We ran DFT-HSE06 on ordered Sr0.5Ca0.5Te2 [No. 125] and found that its calculated minimum direct band gap is 1.706 eV.
We ran DFT-HSE06 on Cs5H4Br [C2/m] and found that its calculated minimum direct band gap is 3.855 eV.